HSE06 predicts that Pt_Al in wurtzite AlN (charge -2, spin 1/2, about C1 symmetry, nucleus: Pt with 3 N at 2.06 to 2.18 Å, part of the defect and with the most spin) (remark: transition-metal guests' couplings missed their lab check; much of the isotropic part may be the PAW potential's error; the orbital term is left out, and may be large) has a principal component of A(¹⁹⁵Pt) with the smallest absolute value of -411 MHz, a principal component of A(¹⁹⁵Pt) with the middle absolute value of -762 MHz, a largest-magnitude principal value of the ¹⁹⁵Pt hyperfine tensor of -1426 MHz and a core-polarization term of ¹⁹⁵Pt A_iso of -1089 MHz.